Calculated properties

formula  space group  case  method  remark  average electron effective mass [m_e]  measured
silica (SiO2)  C2/c  -  GLLB-SC  -  0.59  SiO2 (amorphous): electron mass 0.5 m_e (film, tunnelling effective mass, thermally grown thin oxide, Fowler-Nordheim tunnelling)
ScZnAlO4  R3m  biaxially strained by -1% in the (0001) plane  vdW-DF-cx  -  0.41  -
AgCrS2  R3m  +1.5% uniaxial strain along [1-100], other dimensions held  PBEsol  doubtful  0.69  -
alpha-silicon nitride  -  biaxially strained by +1% in the (0001) plane  GFN1-xTB (tight binding)  -  0.81  Si3N4 (amorphous): electron mass 0.5 m_e (film, approximate value)
Al2BN3  P3m1  -  r²SCAN  -  0.65  -
Y2InGaO6  P-6m2  -1% biaxial strain in the (10-10) plane  PBEsol  -  0.38  -
Ga3NSe3  P-62m  P = 3 GPa  vdW-DF-cx  -  0.42  -
CaCdF4  P4/mmm  +1.6% biaxial strain in the (100) plane  PBE  -  0.52  -
Na6SiWO8  P2  -1% biaxial strain in the (100) plane  PBEsol  doubtful  3.20  -
Rb2AgSb  Cmcm  +1.6% biaxial strain in the (100) plane, other dimensions held  LDA  -  0.20  -
InGaScAlO6  Cm  biaxially strained by +2.4% in the (001) plane  BLYP  -  0.33  -
MgCd5S6  P31m  +3% strain applied along the [0001] axis  GLLB-SC  -  0.20  -
dimagnesium carbide (Mg2C)  Fm-3m  -2.4% strain applied along the [001] axis  LDA  -  0.27  -
Cs3BrI2  C2/m  P = 1.5 GPa  PBEsol  -  0.47  -
MoSeTe  P63mc  -  PBE+D3(BJ)  -  0.49  -
WMoS4  P-6m2  +2% uniaxial strain along [11-20]  PBE  doubtful  0.59  -
zirconium disulfide (ZrS2)  Pca21  -0.75% strain applied along the [100] axis  RPBE  -  0.86  -
zirconium titanate (ZrTiO4)  C2/m  biaxially strained by -1% in the (001) plane  PBEsol  -  0.74  -
2H-tungsten ditelluride  P63/mmc  biaxially strained by +1.5% in the (0001) plane  GLLB-SC  -  0.43  -
Cd3Hg3Be5ZnS12  P31m  biaxially strained by -1.5% in the (0001) plane  PBE  -  0.16  -
Ga4PAs2Sb  Cm  -  r²SCAN  -  0.06  -
Hf3SnO8  P-4m2  at 12 GPa  PBEsol  -  0.43  -
lanthanum zirconate (La2Zr2O7)  Fd-3m  -0.8% strain applied along the [001] axis  SCAN  -  1.05  -
LiYPCl  R3m  +2.25% equibiaxial strain in (0001), other strain components zero  r2SCAN+rVV10  doubtful: a control may not isolate what it is meant to, or may not be quite as described  0.90  -
scandium arsenate (ScAsO4)  I-4  -  PBEsol  doubtful  1.11  -
Zn2Sc2S5  P-3m1  -  r²SCAN  -  0.42  -
AsTaBr8  P2/m  -  LDA  -  0.45  -
spinel Y2CdS4  Fd-3m  P = 0.5 GPa  LDA  -  0.20  -
Cs2SrV4O12  P4/mmm  +3% [001] uniaxial strain, lateral dimensions fixed  GLLB-SC  -  3.26  -
In3AlP3As  Aem2  +0.5% uniaxial strain along [010]  PBEsol  -  0.07  -
GeSi3O8  Cmmm  +3% biaxial strain in the (001) plane  PBEsol  -  0.39  -
Pb2TiSnO6  P4/mmm  P = 9 GPa  mBJ  doubtful  0.92  -